Q: What does ωB97M-V/SMD//B3LYP-D4 with no outer waters give for the aqueous conversion of [Ca(HO2)(H2O)6]⁺ (distorted dodecahedral, singlet, ligand bound by 1 O and 1 OH, protonated at coordinated O) to [Ca(HO2)(H2O)7]⁺ (square antiprismatic, singlet, ligand bound by 1 OH, protonated at coordinated O) (balanced by liquid water; ligand, in any protonation state: peroxide) (remark: not checked against measurements)?
A: The change in standard Gibbs free energy at 25 °C is 10.3 kJ mol⁻¹.

Q: What does RPBE on rescaled PBEsol geometries give for a freestanding 0.43 nm thick membrane with (10$\bar{1}$0) surface orientation, made of Co in P6$_{3}$/mmc, #194 (4-atomic-layer slab, Co-terminated on both sides with an unrelaxed first interlayer spacing of 0.71 Å)?
A: The largest local magnetic moment on any atom is 1.85 μ_B, the minimum local magnetic moment (negative if antiparallel to the largest) is 1.74 μ_B and the Σμ_i over all atoms in the 4-atom cell is 7.18 μ_B.

Q: What does r2SCAN+rVV10 give for a free-standing (011) film of 8 cation layers cut from polar orthorhombic (Pca21) HfO2 (polar axis c, with 1 H2O taken up on each face and 1 × (H⁺ taken off on the positive face and H⁺ added on the negative face) per 37 Å² cell) (remark: not checked against measurements)?
A: The projection of the mid-slab polar displacement onto its bulk direction, normalized by the bulk magnitude is 106 %, the magnitude of the in-plane cation–anion polar displacement at the film center is 0.214 angstrom and the relative cation–anion displacement at the centre of the film (positive for cations shifted towards the positive surface) is 0.219 angstrom.

Task: estimate the ωB97M-V//PBE0-D3(BJ) result for the gas-phase reaction InH2(OEt) → InH + EtOH (remark: not checked against measurements).
Answer: enthalpy change of the reaction at 298 K 42.9 kJ mol⁻¹, ΔG$_{rxn}$ at 298 K and 1 bar 5 kJ mol⁻¹, ΔG$_{rxn}$ at 500 K and 1 bar -21 kJ mol⁻¹ and ΔG$_{rxn}$ at 700 K and 1 bar -46 kJ mol⁻¹